β-Ga2O3 [C2/m], interstitial H next to interstitial O, net spin 1 μB at charge +2 and 0 μB at charge +1 | DD-r2SCAN + one-dimensional multiphonon theory with HSE06 coupling (remark: the pair isn't bound at some charges; the host also self-traps holes; other routes probably dominate; the repulsion is overstated; such values missed their lab check badly, and real capture can be far faster) | hole-capture cross section of the +1 charge state at 300 K, direct multiphonon process: 7.4e-22 cm²
low quartz (SiO2), V_{O}-C_{O} complex, spin-polarized, total moment 2 μB at charge state 0 and 1 μB at charge state -1 | r²SCAN (remark: the spin is unsure; a lower electronic state was found; from an extrapolated curve; such barriers missed their lab check, and real ones can be far lower) | classical barrier for electron capture at charge state 0 (configuration-coordinate diagram): 0.79 eV | classical hole capture barrier at charge -1 from the configuration coordinate diagram: 1.45 eV
V_As–F complex near the interface of Al2O3 with Ga-terminated GaAs(001), 1.7 Å beneath interface 1 in GaAs, upper cation-terminated (001) GaAs–Al2O3 interface | HSE06 (remark: one site in one model; the defect moves or rebonds away from this site; includes a wider rearrangement of the stack; not checked against measurements) | energy gain on capture of a free F atom (positive if bound) without change of the charge state +2: 4.94 eV
amorphous In-Ga oxide (In:Ga = 1:2), Ga atom (bonded to 4 O; 3.40 Å from the defect) at interstitial H (charge -1; as H on metal; nearest metals Ga at 1.7 Å, In at 2.1 Å, Ga at 2.5 Å, Ga at 3.1 Å and Ga at 3.4 Å) | HSE06 on r2SCAN geometries (remark: such values missed their lab check; a learned potential made the glass; usually not the lowest form at this charge) | ⁷¹Ga NMR quadrupolar coupling parameter C_Q: 16.8 MHz
HfO2 on InGaZnO4 (both amorphous), O vacancy (charge 0; 0.9 Å into the amorphous InGaZnO4 from the interface; nearest its centre are Ga at 1.5 Å, Ga at 1.8 Å and O at 2.2 Å) in a stack | PBEsol on HSE06 geometries (remark: atoms' shifts narrowly missed their lab check; one small model of the interface) | defect-induced Ga 2p BE shift in the initial-state approximation (one atom, 1.5 Å from the defect center): 0.45 eV | defect-induced Ga 2p BE shift in the initial-state approximation (one atom, 1.8 Å from the defect center): 0.29 eV | defect-induced O 1s BE shift in the initial-state approximation (one atom, 2.2 Å from the defect center): -0.20 eV | defect-induced Hf 4f BE shift in the initial-state approximation (one atom, 2.3 Å from the defect center): -0.03 eV | defect-induced O 1s BE shift in the initial-state approximation (one atom, 2.4 Å from the defect center): 0.16 eV | defect-induced Ga 2p BE shift in the initial-state approximation (one atom, 2.4 Å from the defect center): 0.10 eV
unsupported 6-cation-layer ZrO2 (111) slab cleaved from the monoclinic P21/c phase, bare, doped with 2 N for O and 1 O vacancy per 49 Å² cell, dopants in the outermost cation layer | r2SCAN+rVV10 (remark: not checked against measurements) | average cation coordination of N: 4 | mean N–ligand bond length: 2.145 angstrom | average q_Bader(N): -1.69 e | closest N···N contact distance: 3.72 angstrom | shortest N–vacancy distance d(N–V_O): 2.29 angstrom | average change in the vectors between bonded atoms far from any dopant: 0.01 angstrom
Al2O3 on InGaZnO4 (both amorphous), O atom (bonded to 1 Al at 1.81 Å and 2 Ga at 1.88 to 1.94 Å; 4.5 Å from the defect's centre; 0.1 Å into the amorphous Al2O3 from the interface) at an O vacancy (charge +2; 0.2 Å into the amorphous InGaZnO4 from the interface) in a stack | r2SCAN ΔSCF on HSE06 geometries (remark: atoms' shifts narrowly missed their lab check; one small model of the interface; includes a wider rearrangement of the stack; not converged with the cell's size) | O 1s core-level shift relative to the same atom in the defect-free structure: 0.73 eV
Cl/Si(100)-(2×1) with Cl-Si-Si-Cl dimers, etch step Cl2(g) → Cl (on the site's neighbour Si) + Cl (on the site's own Si), with the surface's Si-Si parted (the first reaction of Cl2 near the Si-Si back bond of (*O)(*Si)(*SiCl)SiCl; O inserted in one of its back bonds), 1.18 nm² surface cell | r2SCAN+rVV10 (remark: its k-points omit Γ, so the gap may be too wide) | slab HOMO energy vs. vacuum before the reaction step: -6.27 eV | E_LUMO (slab, before reaction, vs. vacuum): -4.56 eV